DFT results

KHCl2 (I4/mcm, tetragonal)
functional: r2SCAN+rVV10
energy relative to the P21/m structure: -40.93 meV/atom

La2NiCu (P4/mmm, tetragonal)
functional: SevenNet-0 (machine-learned potential)
energy relative to the P21/m structure: 33.44 meV/atom

AlSBr (P3m1, trigonal)
functional: LDA
remark: doubtful: it includes the strain energy of another functional's geometry
energy relative to the P21/m structure: -4.03 meV/atom

BaBi2 (Fd-3m, cubic)
functional: PBEsol
remark: doubtful
energy relative to the P21/m structure: 77.16 meV/atom

NbNi3 (R-3m, rhombohedral)
functional: OFR2
remark: doubtful: it includes the strain energy of another functional's geometry
energy relative to the P21/m structure: 39.87 meV/atom

CsKMgPb (Amm2)
functional: PBEsol+D3
remark: doubtful: it includes the strain energy of another functional's geometry
energy relative to the P21/m structure: 11.31 meV/atom

AuAg (R-3m, rhombohedral)
functional: PET-MAD-S 1.6 (machine-learned potential)
energy relative to the P21/m structure: -2.63 meV/atom

VAu (Pm-3m, cubic)
functional: PBEsol
remark: doubtful: two programs disagree under PBEsol
energy relative to the P21/m structure: 177.2 meV/atom